DFT results

compound & symmetry & method & remark & highest optical phonon frequency at Γ [cm-1] \\
\hline
Ga3AlP4 & P3m1 & PBEsol & without LO-TO splitting & 443 \\